Simulation summary

| compound | symmetry | system | theory | migration barrier for Li by vacancies along the easiest path, by a learned potential [eV] |
|---|---|---|---|---|
| rock salt lithium fluoride | - | ion: Li, by: vacancy, directions: 1 | a learned potential (on structures that it relaxed and DFT didn't) | 0.69 |
| Li$_{14}$Si$_{3}$O$_{13}$ | #5 | ion: Li, by: vacancy, directions: 1 | a learned potential (on structures that it relaxed and DFT didn't) | 0.37 |
| Li5Fe3F12 | P1 | ion: Li, by: vacancy, directions: 1 | a learned potential (on structures that it relaxed and DFT didn't) | 0.32 |
| Li$_{2}$O (dilithium oxide) | #225 | ion: Li, by: vacancy, directions: 1 | a learned potential (on structures that it relaxed and DFT didn't) | 0.27 |
| LiBO$_{2}$ (lithium metaborate) | #122 | ion: Li, by: vacancy, directions: 1 | a learned potential (on structures that it relaxed and DFT didn't) | 0.28 |